Calculated properties

Task: estimate the rVV10 result for monoclinic Si2S3O [C2] (remark: doubtful: it includes the strain energy of another functional's geometry).
Answer: ΔE_mix vs. I-42d SiS2 and I-42d SiO2 68.05 meV per atom